Relaxed structures from a DFT study of these cases:
- Pd on Co's site in CoSi2 (Fm-3m)
- Pd on Si's site in CoSi2 (Fm-3m)
- an added Pd atom in CoSi2 (Fm-3m)

They can include metastable forms and reference structures, such as a clean host or a free molecule. Learned potentials proposed many of the starting structures, and made any amorphous part.

A periodic cell (Co64PdSi128), relaxed in r2SCAN:
193
Lattice="0 10.632 10.632 10.632 0 10.632 10.632 10.632 0" pbc="T T T"
Pd 2.658 2.658 0.032
Co 7.974 7.974 0.004
Si 6.654 6.654 1.332
Si 9.294 9.294 1.332
Si 1.192 1.192 1.366
Si 4.124 4.124 1.366
Co 2.658 0.066 2.677
Co 0.066 2.658 2.677
Co 2.658 2.658 2.659
Co 5.25 2.658 2.677
Co 2.658 5.25 2.677
Si 6.648 3.988 3.991
Si 3.988 6.648 3.991
Si 9.302 6.646 3.981
Si 6.65 6.65 3.985
Si 6.646 9.302 3.981
Si 9.298 9.298 3.985
Si 11.96 9.3 3.991
Si 9.3 11.96 3.991
Si 4.052 1.264 4.067
Si 1.264 4.052 4.067
Si 4.052 4.052 4.067
Si 11.896 11.896 4.067
Co 2.658 2.658 5.245
Co 5.342 5.342 5.343
Co 10.629 5.319 5.312
Co 7.974 7.974 5.311
Co 5.319 10.629 5.312
Co 10.606 10.606 5.343
Si 3.985 3.985 6.647
Si 9.294 3.988 6.635
Si 9.303 6.645 6.643
Si 11.96 6.654 6.635
Si 3.988 9.294 6.635
Si 6.645 9.303 6.643
Si 6.654 11.96 6.635
Si 11.963 11.963 6.647
Si 14.617 11.963 6.647
Si 11.963 14.617 6.647
Si 6.649 1.332 6.652
Si 6.649 3.984 6.652
Si 1.332 6.649 6.652
Si 3.984 6.649 6.652
Si 6.66 6.66 6.659
Si 9.288 9.288 6.659
Si 11.964 9.299 6.652
Si 14.616 9.299 6.652
Si 9.299 11.964 6.652
Si 9.299 14.616 6.652
Co 7.972 0.001 7.974
Co 7.972 5.315 7.974
Co 0.001 7.972 7.974
Co 5.315 7.972 7.974
Co 10.633 7.976 7.974
Co 15.947 7.976 7.974
Co 7.976 10.633 7.974
Co 13.29 10.642 7.97
Co 10.642 13.29 7.97
Co 15.938 13.29 7.97
Co 7.976 15.947 7.974
Co 13.29 15.938 7.97
Si 11.883 4.065 9.215
Si 4.065 11.883 9.215
Si 9.284 1.331 9.295
Si 6.641 3.983 9.303
Si 9.284 3.985 9.295
Si 3.983 6.641 9.303
Si 6.643 6.643 9.306
Si 9.287 6.661 9.291
Si 11.963 6.664 9.295
Si 14.617 6.664 9.295
Si 1.331 9.284 9.295
Si 3.985 9.284 9.295
Si 6.661 9.287 9.291
Si 9.305 9.305 9.306
Si 11.965 9.307 9.303
Si 14.615 9.307 9.303
Si 17.275 9.305 9.306
Si 6.664 11.963 9.295
Si 9.307 11.965 9.303
Si 11.961 11.961 9.307
Si 14.619 11.961 9.307
Si 17.273 11.965 9.303
Si 6.664 14.617 9.295
Si 9.307 14.615 9.303
Si 11.961 14.619 9.307
Si 14.619 14.619 9.307
Si 9.305 17.275 9.306
Si 11.965 17.273 9.303
Co 5.316 5.316 10.631
Co 10.607 5.341 10.611
Co 7.974 7.974 10.636
Co 13.29 7.971 10.641
Co 5.341 10.607 10.611
Co 10.632 10.632 10.631
Co 15.948 10.632 10.631
Co 7.971 13.29 10.641
Co 13.29 13.29 10.632
Co 18.609 13.29 10.641
Co 10.632 15.948 10.631
Co 13.29 18.609 10.641
Si 9.287 3.983 11.967
Si 11.824 4.124 11.998
Si 6.644 6.644 11.965
Si 9.294 6.654 11.964
Si 11.965 6.661 11.967
Si 14.615 6.661 11.967
Si 3.983 9.287 11.967
Si 6.654 9.294 11.964
Si 9.304 9.304 11.965
Si 11.959 9.311 11.961
Si 14.62 9.311 11.961
Si 17.275 9.304 11.965
Si 4.124 11.824 11.998
Si 6.661 11.965 11.967
Si 9.311 11.959 11.961
Si 11.961 11.961 11.96
Si 14.619 11.961 11.96
Si 17.269 11.959 11.961
Si 19.919 11.965 11.967
Si 6.661 14.615 11.967
Si 9.311 14.62 11.961
Si 11.961 14.619 11.96
Si 14.619 14.619 11.96
Si 17.269 14.62 11.961
Si 9.304 17.275 11.965
Si 11.959 17.269 11.961
Si 14.62 17.269 11.961
Si 11.965 19.919 11.967
Co 10.64 7.971 13.29
Co 15.94 7.971 13.29
Co 7.971 10.64 13.29
Co 13.29 10.633 13.289
Co 18.609 10.64 13.29
Co 10.633 13.29 13.289
Co 15.947 13.29 13.289
Co 7.971 15.94 13.29
Co 13.29 15.947 13.289
Co 18.609 15.94 13.29
Co 10.64 18.609 13.29
Co 15.94 18.609 13.29
Si 11.96 6.648 14.623
Si 9.298 6.65 14.616
Si 6.65 9.298 14.616
Si 9.302 9.302 14.613
Si 11.962 9.307 14.617
Si 14.618 9.307 14.617
Si 6.648 11.96 14.623
Si 9.307 11.962 14.617
Si 11.959 11.959 14.615
Si 14.621 11.959 14.615
Si 17.273 11.962 14.617
Si 9.307 14.618 14.617
Si 11.959 14.621 14.615
Si 14.621 14.621 14.615
Si 17.273 14.618 14.617
Si 19.932 14.62 14.623
Si 11.962 17.273 14.617
Si 14.618 17.273 14.617
Si 17.278 17.278 14.613
Si 14.62 19.932 14.623
Co 7.974 7.974 15.943
Co 13.29 7.967 15.938
Co 10.629 10.629 15.944
Co 7.967 13.29 15.938
Co 13.29 13.29 15.945
Co 18.613 13.29 15.938
Co 15.951 15.951 15.944
Co 13.29 18.613 15.938
Co 21.238 15.974 15.975
Co 15.974 21.238 15.975
Si 9.303 9.303 17.275
Si 11.96 9.294 17.267
Si 9.294 11.96 17.267
Si 11.958 11.958 17.255
Si 14.622 11.958 17.255
Si 11.958 14.622 17.255
Si 14.622 14.622 17.255
Si 17.286 14.62 17.267
Si 14.62 17.286 17.267
Si 17.277 17.277 17.275
Si 19.92 17.292 17.291
Si 17.292 19.92 17.291
Co 13.29 10.623 18.59
Co 10.623 13.29 18.59
Co 15.957 13.29 18.59
Co 13.29 15.957 18.59
Si 11.883 11.883 19.847
Si 14.697 14.697 19.847
Si 17.293 17.293 19.923
Si 19.919 19.919 19.923
Co 15.973 15.973 21.243
Co 21.239 21.239 21.243
